NaKH2 [No. 160] by DFT (PBEsol) => wavenumber of the lowest-lying optical phonon at the Brillouin zone centre (negative if imaginary) 66.79 cm^-1, ε∞ (isotropic average) 3.088, mean long-wavelength refractive index 1.757, birefringence (ne − no) -0.018
Zn5S4Te [No. 156], -3% [1-100] uniaxial strain, lateral dimensions fixed by DFT (PBEsol) => wavenumber of the lowest-lying optical phonon at the Brillouin zone centre (negative if imaginary) 21.30 cm^-1
K2FeGeTe4 [No. 121] by DFT (PBEsol) => wavenumber of the lowest-lying optical phonon at the Brillouin zone centre (negative if imaginary) 42.95 cm^-1
Ga4Al2N4SbP [No. 8], (100)-plane biaxial strain: +1.5% by DFT (PBEsol) => wavenumber of the lowest-lying optical phonon at the Brillouin zone centre (negative if imaginary) 88.12 cm^-1
MgIn2ZnF6 [Fm-3m] by DFT (PBEsol) => wavenumber of the lowest-lying optical phonon at the Brillouin zone centre (negative if imaginary) 46.31 cm^-1, ε∞ (isotropic average) 3.896, mean long-wavelength refractive index 1.974, birefringence (ne − no) 0.000
PbVAsO6 [No. 149] by HSE06 hybrid DFT => wavenumber of the lowest-lying optical phonon at the Brillouin zone centre (negative if imaginary) -126.8 cm^-1
LiGeNO [No. 59] by r2SCAN meta-GGA => wavenumber of the lowest-lying optical phonon at the Brillouin zone centre (negative if imaginary) 191.0 cm^-1, ε∞ (isotropic average) 4.758, mean long-wavelength refractive index 2.181
orthorhombic PtSi [Pnma], +3% biaxial strain in the (100) plane by r2SCAN meta-GGA => wavenumber of the lowest-lying optical phonon at the Brillouin zone centre (negative if imaginary) -39.61 cm^-1
Ta4Au [No. 69], (010)-plane biaxial strain: -1% by r2SCAN meta-GGA => wavenumber of the lowest-lying optical phonon at the Brillouin zone centre (negative if imaginary) 25.49 cm^-1
CdZn2S2Se [C222], +1% biaxial strain in the (001) plane by HISS => wavenumber of the lowest-lying optical phonon at the Brillouin zone centre (negative if imaginary) 38.36 cm^-1
orthorhombic palladium monosilicide by r2SCAN meta-GGA => wavenumber of the lowest-lying optical phonon at the Brillouin zone centre (negative if imaginary) 87.94 cm^-1
V5Sn [No. 65] by DFT (PBEsol) => wavenumber of the lowest-lying optical phonon at the Brillouin zone centre (negative if imaginary) 126.2 cm^-1